| formula | symmetry | case | functional | result |
|---|---|---|---|---|
| CrFeO3 | R32, No. 155 | +0.75% biaxial strain in the (11-20) plane | GGA-PBE | largest spin moment on one atom 3.470 μB; energy relative to the unstrained cell 0.999 meV/atom; mean in-plane stress, positive in tension 2.300 GPa |
| HgMnSeTe | P3m1, No. 156 | - | PBE0 | largest spin moment on one atom 4.513 μB |